Computed values

1. Nb-Au-Li compound NbAuLi in Cmme, orthorhombic, at 9 GPa: PET-OMat-S (machine-learned potential) (remark: without LO-TO splitting) ω_max(Γ) 480 cm^-1
2. SrCuO2 (strontium copper oxide) in P4/mmm, tetragonal, on the lattice of SrAgO2: PBEsol electronic DOS in a window of about ±0.2 eV centered on the Fermi energy 0.371 states/eV per atom, average Fermi velocity 3.836 10⁵ m/s
3. CaPtZnAl2 in I4mm: PBEsol lowest Γ-point phonon frequency excluding acoustic modes (imaginary reported as negative) 98.89 cm^-1, ρ_ph(300 K) in the ab plane 12.73 uOhm cm, phonon-induced electrical resistivity in the c direction at 300 K 18.53 uOhm cm, λ_e-ph 0.459, conduction-electron mean free path at 300 K 7.959 nm
4. KAu3S2 in P-3m1: r2SCAN direction-averaged hole mass m_h (harmonic mean) 0.450 m_0
5. V4MoC4 (vanadium molybdenum carbide) in I4/m, tetragonal: PBEsol electronic DOS in a window of about ±0.2 eV centered on the Fermi energy 0.475 states/eV per atom, arithmetic mean of the Voigt and Reuss shear moduli 184.4 GPa, VRH Young's modulus 452.0 GPa, elastic constant C11 546.8 GPa, elastic constant C12 116.2 GPa, elastic constant C13 131.8 GPa
6. AgCuF6 (silver copper fluoride) in R-3, rhombohedral: r2SCAN (remark: without LO-TO splitting) ω_max(Γ) 514 cm^-1
7. Ba2SnPbO6 in C2/m: evGW@r2SCAN calculated band gap 1.6 eV
8. La6Al2O (lanthanum aluminum oxide) in Fm-3m, cubic, +1.5% uniaxial strain along [110]: HSE06 mean atomic volume 29 Å3/atom
9. W-Ni-Al compound WNi2Al in P63/mmc, hexagonal: LDA calculated band gap 0.0 eV
10. In2SSiTe2 in P3m1, trigonal: SevenNet-0 (machine-learned potential) (remark: without LO-TO splitting) ω_max(Γ) 222 cm^-1
11. Mg-La-Zn compound Mg4LaZn3 in P4/mmm, tetragonal: HISS electronic DOS in a window of about ±0.2 eV centered on the Fermi energy 0.541 states/eV per atom
12. In-Sn compound In4Sn in C2/m, monoclinic, +0.75% biaxial strain in the (001) plane: r2SCAN electronic DOS in a window of about ±0.2 eV centered on the Fermi energy 0.429 states/eV per atom, strain energy 0.759 meV per atom, ⟨σ_∥⟩ (tension positive) 0.611 GPa
13. Cr-Rh compound CrRh3 in Pm-3m, cubic: PBEsol mean atomic volume 13 Å3/atom
14. TiPtO4 (titanium platinum oxide) in I41md, tetragonal: DD-RSH-CAM calculated direct gap E_g,dir 3.022 eV
15. B2BrI5 in Pm, monoclinic: PBEsol+D3(BJ) heat of formation -0.5 eV per atom
16. zinc silicate-V: r2SCAN (remark: without LO-TO splitting) ω_max(Γ) 916 cm^-1
17. CsLuCdBr6 in P312: mBEEF mean atomic volume 41 Å3/atom
18. CsRb2MgBr5 in Immm: PBEsol m_e* 0.35 m_0
19. Cl2I4SnZr in P-1, triclinic: HSE06 polycrystalline longitudinal sound velocity 2.257 km/s, v_t (polycrystal) 1.357 km/s, Debye temperature from elastic constants 132.0 K
20. LaYCu2Ge2 (lanthanum yttrium copper germanide) in P-3m1, trigonal: PET-MAD-S 1.6 (machine-learned potential) elastic constant C44 50.65 GPa, Poisson's ratio (Hill) 0.240, polycrystalline longitudinal sound velocity 4.683 km/s, v_t (polycrystal) 2.737 km/s, Debye temperature from elastic constants 330.0 K
21. HI2Rb in I4/mcm, tetragonal: rSCAN heat of formation -1.0 eV per atom
22. VRuCo2 in P4/mmm: SOGGA bulk modulus 293 GPa
23. AsBaBrSr in R3m, rhombohedral: AFQMC energy of cohesion 3.786 eV per atom
24. GaInPSb in R3m, rhombohedral, +3.6% uniaxial strain along [0001], other dimensions held: PET-OMat-S (machine-learned potential) strain energy 10.58 meV per atom, σ (uniaxial, tension positive) 3.218 GPa
25. LaTiTaO6 (lanthanum titanium tantalum oxide) in P-31c, trigonal: evGW@r2SCAN calculated band gap 6.6 eV
26. GeS2Se2Si in C2, monoclinic: LDA arithmetic mean of the Voigt and Reuss shear moduli 16.07 GPa, VRH Young's modulus 40.03 GPa, Poisson's ratio (Hill) 0.246, polycrystalline longitudinal sound velocity 3.515 km/s, v_t (polycrystal) 2.041 km/s
27. In6AlAs7 (indium aluminum arsenide) in R3m, rhombohedral: HSE06 calculated band gap 0.6 eV
28. HfRuRh2B (hafnium ruthenium rhodium boride) in P4/mmm, tetragonal: LDA+SOC (remark: doubtful: it includes the strain energy of another functional's geometry) heat of formation -0.7 eV per atom
29. Hg4PbSeTe4 in R3m, rhombohedral: r2SCAN mean atomic volume 36 Å3/atom
30. Co-Al compound CoAl5 in Pmmm, orthorhombic: HSE06 mean atomic volume 14 Å3/atom
31. BGa3P4 in R3m, rhombohedral: PBEsol elastic constant C13 46.90 GPa, elastic constant C33 219.6 GPa, elastic constant C44 54.68 GPa, Poisson's ratio (Hill) 0.241, calculated Vickers hardness (empirical relation) 9.055 GPa, polycrystalline longitudinal sound velocity 6.641 km/s
32. Cd3MgS3Se in P3m1, trigonal, at 1 GPa: HSE03 (remark: without LO-TO splitting) ω_max(Γ) 328 cm^-1